Crystal	System	Functional	Remark	Result
amorphous phase of GeSe	reaction Ge-Ge + H2S → Ge-SH + H-Ge of one molecule with one Ge-Ge bond, at one 2.5 Å bond picked for a low product and as typical, with the attacked Ge bonded to 3 Se and 1 Ge, and the leaving Ge to 4 Ge at angles of 82°, 107° and 112° to the bond	r2SCAN on r2SCAN+rVV10 geometries	barely checked against measurements; a learned potential made the glass; probably about 0.2 eV too low, to judge by coupled cluster on molecules	relative TS energy ΔE$_{TS}$ (w.r.t. the gas-phase reactant and guest-free glass) 2.07 eV; E$_{a}$ (from the molecule's lowest state next to the bond) 0.77 eV
hydrogenated amorphous silicon, with 10% H (modelled as H12Si108)	reaction Si-H + H2S → Si-SH + H2 of one molecule with one Si-H bond, at one 1.5 Å bond picked as typical, with the attacked Si bonded to 1 H and 3 Si, and the leaving H to 1 Si	rev-vdW-DF2 on r2SCAN+rVV10 geometries	barely checked against measurements; a learned potential made the glass; some cells of the glass have a lower form; probably about 0.2 eV too low, to judge by coupled cluster on molecules	relative TS energy ΔE$_{TS}$ (w.r.t. the gas-phase reactant and guest-free glass) 1.71 eV